Calculated properties

At the r²SCAN+rVV10//rev-vdW-DF2 level, the reaction MoO(Cp)* → MoO* + (Cp)* on Mo(321) (remark: this method puts whole depositions too far uphill) shows a reaction energy with each species adsorbed separately of -0.42 eV.